DFT results

## the third transition state in the aqueous cleavage of the W-O bond of WO2(OH)-OWO2OH (a cluster model of WO3) by HF2⁻, 3 further explicit waters, etchant at 1 mol/L, a path on which the metal first binds the new group; at this point: W-O breaks
B3LYP-D4/C-PCM results
internuclear distance of the scissile W–O bond to the leaving group: 3.048 angstrom
imaginary frequency magnitude: 60 cm-1

## the second intermediate in the aqueous cleavage of the W-O bond of WO2(OH)-OWO2OH (a cluster model of WO3) by NH2OH (by its O), 3 further explicit waters, etchant at 1 mol/L, a path on which the metal first binds the new group; at this point: with the bond whole and a new group other than water on the metal
B3LYP-D4/C-PCM results
internuclear distance of the scissile W–O bond to the leaving group: 2.204 angstrom

## gaseous WO2(NH2)⁺, singlet, cation of: amidodioxotungsten
ωB97X-D3(BJ) results
W–O distance (center to ligand): 1.676 angstrom
r(W-N): 1.890 angstrom
∠N–W–O: 106 °
O–W–O valence angle: 108 °

## gaseous WO2F⁻, singlet, anion of: fluorodioxotungsten
ωB97X-D3(BJ) results
W–O distance (center to ligand): 1.729 angstrom
r(W-F): 1.910 angstrom
∠F–W–O: 123 °
O–W–O valence angle: 114 °

## gaseous WO2Et2, name: diethyldioxotungsten
ωB97X-D3(BJ) results
W–O distance (center to ligand): 1.701 angstrom
W–C distance (center to ligand): 2.108 angstrom
C–W–C valence angle: 111 °
smallest ∠(C–W–O): 108 °
largest carbon–tungsten–oxygen bond angle: 110 °
O–W–O valence angle: 111 °

## gaseous WOF4(AsH3)⁺, doublet, cation of: (arsine)tetrafluorooxotungsten
ωB97X-D3(BJ) results
r(W-O): 1.657 angstrom
shortest center-to-ligand W-F distance: 1.825 angstrom
longest center-to-ligand W–F distance: 1.911 angstrom
r(W-As): 3.904 angstrom
smallest ∠(As–W–F): 37 °
largest arsenic–tungsten–fluorine bond angle: 129 °

## the first intermediate in the aqueous cleavage of the W-O bond of WO2(OH)-OWO2OH (a cluster model of WO3) by HF2⁻, 3 further explicit waters, etchant at 1 mol/L, a path on which the metal first binds the new group; at this point: with the bond whole and a new group other than water on the metal
B3LYP-D4/C-PCM results
internuclear distance of the scissile W–O bond to the leaving group: 1.928 angstrom
internuclear separation R(W–F) of the new bond: 1.954 angstrom
entering group–reaction centre–leaving group bond angle: 161 °

## gaseous WO2(NMe2)⁺, singlet, cation of: (dimethylamido)dioxotungsten
ωB97X-D3(BJ) results
W–O distance (center to ligand): 1.684 angstrom
r(W-N): 1.877 angstrom
∠N–W–O: 105 °
O–W–O valence angle: 109 °

## gaseous WOF4(NH3)
PBE0-D3(BJ) results
central-atom-to-ligand W-O distance: 1.677 angstrom
central-atom-to-ligand W-F distance: 1.860 angstrom
central-atom-to-ligand W-N distance: 2.405 angstrom
intrinsic atomic orbital charge on the central W: 2.25 e
QTAIM atomic charge q(W) at the central atom: 3.30 e

## gaseous WOCl4(NHMe2)⁻, doublet, anion of: tetrachloro(dimethylamine)oxotungsten
ωB97X-D3(BJ) results
r(W-O): 1.677 angstrom
shortest center-to-ligand W-Cl distance: 2.374 angstrom
longest center-to-ligand W–Cl distance: 2.398 angstrom
r(W-N): 2.510 angstrom
minimum bond angle θ(Cl–W–Cl): 88 °
θ_max(Cl–W–Cl): 161 °

## INT2 for W–O bond cleavage in WO2(OH)-OWO2OH (WO3 cluster model) by aqueous HF2⁻, 3 further explicit waters, etchant at 1 mol/L, a path on which the metal first binds the new group; at this point: with the bond whole and a new group other than water on the metal
B3LYP-D4/C-PCM results
internuclear distance of the scissile W–O bond to the leaving group: 1.939 angstrom

## gaseous WOS, name: oxosulfidotungsten
ωB97X-D3(BJ) results
remark: a ground state's spin is unsure
r(W-O): 1.679 angstrom
r(W-S): 2.096 angstrom
∠O–W–S: 109 °